the aqueous equilibrium [Sn(OH)4(H2O)2] + C10H16N2O8 ⇌ [Sn(C10H12N2O8)(H2O)2] + 4 H2O, ligand, in any protonation state: ethylenediaminetetraacetate; ωB97M-V/SMD//B3LYP-D4 with no outer waters (remark: not checked against measurements, and ωB97M-V/SMD's mean absolute error on binding constants is 9.3 log units); log K<sub>eq</sub> at 25 °C 24.3; standard Gibbs free energy of reaction at 25 °C -138.6 kJ/mol